First-principles data

PtBi2O4 (No. 130); r2SCAN meta-GGA; optical reflectivity R at 450 nm: 24 %; optical reflectivity R at 550 nm: 22 %; optical reflectivity R at 633 nm: 20 %; optical reflectivity R at 650 nm: 20 %
Ba6P2SBr2 (No. 12); r2SCAN+rVV10; ΔEf: -1.77 eV per atom
Os2Cs4OCl10 (No. 61); r2SCAN+rVV10; electron band mass: 28.00 m0
RhCaAs (No. 189); r2SCAN meta-GGA; optical reflectivity R at 450 nm: 38 %; optical reflectivity R at 550 nm: 40 %; optical reflectivity R at 633 nm: 48 %; optical reflectivity R at 650 nm: 50 %
ZrMnF6 (No. 148); HSE06 hybrid DFT; theoretical VBM–CBM gap: 5.94 eV
Ni2Ca3Ba (No. 12); r2SCAN+rVV10; bulk elastic modulus: 19 GPa
Ga2Ni4YCa2 (No. 12); r2SCAN meta-GGA; ΔEf: -0.40 eV per atom
AlKH4 (No. 62); r2SCAN meta-GGA; C44: 5.4 GPa; C55: 9.2 GPa; C66: 10.6 GPa
Mn4Ta5P4 (No. 87); r2SCAN meta-GGA; slope of ln(magnetic moment) vs. ln(volume): 3.03; bulk modulus of elasticity: 205 GPa
NiNb3C (No. 63); r2SCAN meta-GGA; distance between the nearest niobium and carbon atoms: 2.18 Å; distance between the nearest niobium and nickel atoms: 2.54 Å
Bi3Eu4 (No. 220); r2SCAN+rVV10; C11: 85.1 GPa; C12: 17.8 GPa; C44: 20.6 GPa
TbNdK2Se4 (No. 10); r2SCAN+rVV10 shifted to the HSE06 gap (remark: 4f levels left out); theoretical excess of the optical onset over the energy gap: 0.63 eV; direct absorption edge (α = 10 μm⁻¹): 3.41 eV; absorption coefficient at 589 nm from direct transitions: 0.00 per μm; η_max of an ideal 0.5 μm thick solar cell (direct transitions only): 2.5 %
RaBAsO5 (No. 152); r2SCAN meta-GGA; electric field gradient Vzz at As: 12.5 ×10²¹ V/m²; As-site field-gradient asymmetry parameter: 0.99; magnitude of the As quadrupole coupling constant: 93.9 MHz; position of the highest-frequency peak in the arsenic NQR spectrum: 54.1 MHz
RhRbF4 (No. 15); r2SCAN meta-GGA; hole effective mass along b: 5.0 m0; hole eff. mass (c direction): 5.0 m0; mh* (⊥ bc plane): 26 m0
RhS2O6F2 (No. 2); r2SCAN+rVV10 shifted to the HSE06 gap; long-wavelength refractive index: 1.65; high-frequency dielectric constant: 2.73; RI at 589 nm: 1.67; birefringence Δn at long wavelengths: 0.121; birefringence at a wavelength of 589 nm: 0.136; V-number: 41
SnZnAu4Mg2 (No. 166); r2SCAN meta-GGA; theoretical VBM–CBM gap: 0.00 eV
CaAsF7 (No. 2); r2SCAN meta-GGA; average Bader volume of Ca: 12.0 Å^3; average Bader volume of As: 5.0 Å^3; average Bader volume of F: 13.7 Å^3
Ni2La5Ge5 (No. 12); r2SCAN meta-GGA; unscreened Drude plasma frequency ħω_p: 2.05 eV; minimum Drude plasma frequency over polarization directions: 1.56 eV; energy of the lowest plasmon mode: 13.46 eV; opaque-surface solar absorptance α_sol: 48 %; daylight transmission at 10 nm thickness: 28 %; width of the hyperbolic frequency range: 0.00 eV
PtMgCuO4 (No. 74); r2SCAN shifted to the HSE06 gap; direct absorption edge (α = 1 μm⁻¹): 3.27 eV; theoretical excess of the optical onset over the energy gap: 0.11 eV; direct absorption edge (α = 10 μm⁻¹): 3.40 eV; absorption coefficient at 589 nm from direct transitions: 0.00 per μm; η_max of an ideal 0.5 μm thick solar cell (direct transitions only): 2.4 %
NbCo5 (F-43m); r2SCAN meta-GGA; slope of ln(magnetic moment) vs. ln(volume): 0.81; bulk modulus of elasticity: 211 GPa
Ir4Sc3Si4 (No. 71); r2SCAN meta-GGA; average volume per atom: 15.7 A^3/atom
CoFe3V2P6O24 (No. 1); r2SCAN+U; hole mass 14° off the ab-plane normal: 23 m0; hole mass along an axis tilted 20° from [1−10]: 44 m0
Sn4As2P (I-42m); r2SCAN+rVV10; average Bader volume of Sn: 26.1 Å^3; average Bader volume of As: 30.1 Å^3; average Bader volume of P: 28.4 Å^3
MoTa5 (No. 10); r2SCAN meta-GGA; optical reflectivity R at 450 nm: 50 %; optical reflectivity R at 550 nm: 49 %; optical reflectivity R at 633 nm: 50 %; optical reflectivity R at 650 nm: 51 %